DFT results

ScGe$_2$SbSe$_2$S$_3$ (Cm, no. 8); PET-OMat-S (machine-learned potential); highest zone-centre vibration of the computed cell 288.3 cm⁻¹